compound  symmetry  system  functional  remark  E_surf [J/m²]
ZnPt2Ge2(0001)  P-3m1  10.3 Å slab  DFT-r2SCAN  -  0.53
Ga6Mn5(0 1 0)  Immm  9.2 Å slab  DFT-PBEsol  -  1.92
Sn2GaIn6(1 0 0)  C2/m  18.6 Å slab  DFT (LDA)  doubtful: it includes the strain energy of another functional's geometry  0.60
Ni7Mo6(10-11)  R-3m  8.0 Å slab  DFT-r2SCAN  -  2.93